Simulation summary

Experimentally, CsHoZnTe3 (Cmcm) has a band gap of 2.12 eV (orthorhombic, approximate). Calculations on CsHoZnTe<sub>3</sub> (space group No. 63) with hybrid DFT (HSE06) (remark: 4f levels left out) yield a calculated electronic band gap of 2.2 eV.